Si0.5Ge0.5(100)-(2×1):F (one F per dimer atom), etch step F2(g) → F (on a further Ge) + F (on the site's neighbour Ge and a further Si), with the surface's Ge-Si parted (the first reaction of F2 near the Ge-Ge back bond of (*Ge)(*Si)(*SiF)GeF), near the site: one Ge that starts bonded to Si at 2.37, Ge at 2.43, Ge at 2.45 and Ge at 2.45 Å, 1.22 nm² cell | HSE06-D3(BJ)//r²SCAN+rVV10 (remark: not checked against measurements; one random arrangement of the alloy) | adsorption energy before reaction (negative if bound): 0.02 eV | reaction energy (from the separated reactants to the product): -4.84 eV
OH-terminated α-cristobalite SiO2(101), 4.9 single SiOH/nm², reaction O-Sb(OEt)2* + H2S → O-Sb(OEt)(SH)* + EtOH (co-reactant's ligand exchange; following O-H* + Sb(OEt)3 → O-Sb(OEt)2* + EtOH; the grafted Sb is bonded to one O of the surface), A = 1.63 nm² per surface cell | ωB97M-V//r²SCAN+rVV10 with a CCSD(T) cluster correction (remark: not checked against measurements) | adsorption energy before reaction (negative if bound): -0.41 eV | reaction energy (from the separated reactants to the separated products): 0.11 eV | reaction energy (from the separated reactants to the adsorbed products, before desorption): 0.10 eV | desorption energy of the gaseous product: 0.02 eV